DFT results

| formula | space group | system | method | remark | electron work function [eV] |
|---|---|---|---|---|---|
| Au2BrI | - | Zn substituting for Au in a sheet, 25% Zn | rMGGAC | doubtful | 4.74 |
| Y<sub>4</sub>PdNi (001) | C2/c, monoclinic | 5.1 Å slab | HSE06 hybrid DFT | - | 2.88 |
| Rh<sub>3</sub>Cu (11-20) | R-3m, rhombohedral | 5.3 Å slab | BEEF-vdW | - | 4.91 |
| PtTa<sub>2</sub>Se<sub>6</sub> | C2/m, monoclinic | nanosheet, 2-layer-thick film | r²SCAN+rVV10 | doubtful | 5.16 |
| LaRhIn | P-62m | (10-10) surface, 6.5 Å film | GGA-PBEsol | - | 2.89 |
| Y<sub>3</sub>Ge<sub>2</sub>Si<sub>2</sub> (001) | C2/m, monoclinic | 13.4 Å slab | GGA-PBEsol | - | 3.09 |
| Sc<sub>4</sub>SiPS<sub>2</sub> (100) | I-4m2, tetragonal | 5.2 Å slab | r²SCAN+rVV10 | - | 3.58 |
| PdCuSn<sub>2</sub> (11-20) | P-3m1, trigonal | 8.2 Å slab | r2SCAN meta-GGA | - | 4.49 |
| FeAs<sub>4</sub> (001) | C2/m, monoclinic | 13.9 Å slab | rev-vdW-DF2 | - | 4.95 |
| HfPt<sub>2</sub>Si<sub>2</sub> (100) | I4/mmm, tetragonal | 3.9 Å slab | r2SCAN meta-GGA | - | 4.73 |
| LaAg<sub>2</sub>Sn (11-20) | P6<sub>3</sub>/mmc, hexagonal | 11.9 Å slab | optB88-vdW | - | 3.89 |
| YGa<sub>3</sub>Al<sub>2</sub> (11-20) | P-3m1, trigonal | 11.3 Å slab | v2-sregTM | - | 4.11 |
| Fe<sub>2</sub>Co (10-10) | P-3m1, trigonal | 10.3 Å slab | HSE06 hybrid DFT | - | 4.18 |
| BaPt4Al4 | I4/m | (100) surface, 8.7 Å film | r²SCAN+SOC | - | 4.31 |
| Ag<sub>2</sub>CuZn<sub>3</sub> (010) | Cmmm, orthorhombic | 12.6 Å slab | r2SCAN meta-GGA | - | 4.64 |
| Y<sub>2</sub>PtTe (11-20) | R3m, rhombohedral | 10.3 Å slab | GGA-PBEsol | - | 3.43 |
| YbAu2 | I4/mmm | (110) surface, 5.2 Å film | GGA-PBEsol | - | 3.34 |
| MgHfBi | P4/nmm | (100) surface, 10.8 Å film | HISS+SOC | - | 3.99 |
| Hf2Nb3TiC6 | C2/m | (100) surface, 4.8 Å film | r2SCAN meta-GGA | - | 3.55 |
| Cu3Au-type Pt<sub>3</sub>In (111) | - | 9.2 Å slab | r2SCAN meta-GGA | - | 4.92 |
| NbRh (010) | P2<sub>1</sub>/m, monoclinic | 13.6 Å slab | GGA-PBEsol | - | 4.58 |
| Ti<sub>2</sub>NbCo | - | (110)-oriented film, around 8 Å in thickness, indices relative to the ordered structure's axes, outermost Co exchanged for Ir | r2SCAN meta-GGA | - | 4.28 |
| Au<sub>3</sub>Zn (11-20) | P-6m2, hexagonal | 7.3 Å slab | r2SCAN meta-GGA | - | 4.68 |
| Ag<sub>2</sub>AsS<sub>3</sub> (010) | Imm2, orthorhombic | 17.1 Å slab | r2SCAN meta-GGA | - | 5.64 |